First-principles data

Calculations on an O atom (bonded to 2 In, 1 Ga and 1 Zn; 2.81 Å from the defect) at interstitial H (charge -1; as H on metal; nearest metals Ga at 1.6 Å, In at 2.9 Å, Zn at 2.9 Å, In at 3.1 Å and Zn at 3.1 Å) in a-InGaZnO₄ (low density, 4.75 g/cc) with LAK on r2SCAN geometries (remark: such values missed their lab check; a learned potential made the glass; the structure isn't a minimum in HSE06; usually not the lowest form at this charge; includes a lasting rearrangement of the glass; the sign means little, as η is near 1) yield a ¹⁷O quadrupolar coupling constant C_Q of -2.66 MHz.